DFT results

The neutral hafnium vacancy (Vac_Hf) in barium hafnium vanadium oxide (Ba3Hf2VO9) (P-3m1) (simulation box of 30 atoms) was studied in DFT-HSE06 (remark: doubtful), where its density of states within about 0.4 eV of the Fermi level equals 0.067 states/eV per atom. Within DFT-PBEsol, the neutral iron vacancy (V_Fe) in Zr-Fe-Rh compound Zr2Fe3Rh (P6_3/mmc) (simulation box of 36 atoms) (remark: doubtful) is found to have a density of states within about 0.4 eV of the Fermi level of 1.019 states/eV per atom, a spin polarisation near the Fermi level of 0.47 %, a net spin moment of the cell of 2.978 μB and a largest spin moment on one atom of 1.630 μB. the Fe-Sn compound Fe5Sn7 (I4mm) was studied in r2SCAN+rVV10, where its density of states within about 0.4 eV of the Fermi level equals 0.519 states/eV per atom, its spin polarisation near the Fermi level equals -16.93 % and its largest spin moment on one atom equals 2.655 μB. A selenium substitutional on sulfur (Se_S) (site 3 of 7) in Hf2Zr2S7Te (Pm) (sublattice concentration 1/14) was studied in HSE06+D3(BJ), where its density of states within about 0.4 eV of the Fermi level equals 0.073 states/eV per atom. the Mg-Sc-Zn compound MgSc2Zn (P4/mmm) was studied in DFT-r2SCAN, where its density of states within about 0.4 eV of the Fermi level equals 0.847 states/eV per atom. Within r2SCAN+rVV10, a tin substitutional on titanium (Sn_Ti) (site 1 of 6) in Ti6V2CN3 (Cm) (sublattice concentration 1/18) is found to have a density of states within about 0.4 eV of the Fermi level of 0.603 states/eV per atom. Within rev-vdW-DF2, As substituting for Te (site 5 of 6) in HfMo3Se2Te6 (P3m1) (1 in 24) is found to have a density of states within about 0.4 eV of the Fermi level of 0.313 states/eV per atom. Within SCAN+rVV10, the Ta-W compound Ta3W (R-3m) is found to have a density of states within about 0.4 eV of the Fermi level of 1.042 states/eV per atom. Within DFT-PBEsol, cobalt zinc antimonide (CoZnSb) (F-43m) is found to have a density of states within about 0.4 eV of the Fermi level of 0.738 states/eV per atom. Within DFT-r2SCAN, a neutral gold antisite on the palladium site (Au_Pd) (next to 2 Au, 6 Pd and 4 Ta) in Ta-Pd-Au compound Ta3Pd7Au2 (I4/mmm) (simulation box of 24 atoms) is found to have a density of states within about 0.4 eV of the Fermi level of 0.505 states/eV per atom. Within rev-vdW-DF2, zirconium niobium tungsten nitride (ZrNbW2N4) (P-6m2) is found to have a density of states within about 0.4 eV of the Fermi level of 0.286 states/eV per atom. A neutral niobium antisite on the silicon site (Nb_Si) (site 1 of 3) in Ta2NbSi3C6 (P3m1) (simulation box of 36 atoms) was studied in r2SCAN+SOC, where its density of states within about 0.4 eV of the Fermi level equals 0.179 states/eV per atom.